crystal & case & theory & remark & result \\
\hline
HfF4 adsorbed on α-cristobalite SiO2(101) with 2.4 OSiMe3 and 2.4 OH per nm² & coverage 0.61 per nm², intact & r2SCAN+rVV10 & distant slab atoms move, so it may depend on the cell's size; one of several forms of this termination & min. d(Hf–O), adsorbate Hf to surface O 2.31 angstrom; shortest H···F hydrogen-bond distance (surface O-H donor) 1.93 angstrom; maximum change in Hf–F bond length upon adsorption 0.040 angstrom \\
HfF4 adsorbed on TiN(111), with a full layer of O in the places of the next N, and H on one O in three & coverage 1.08 per nm², intact & vdW-DF2 & an idealized termination & min. d(Hf–O), adsorbate Hf to surface O 2.31 angstrom \\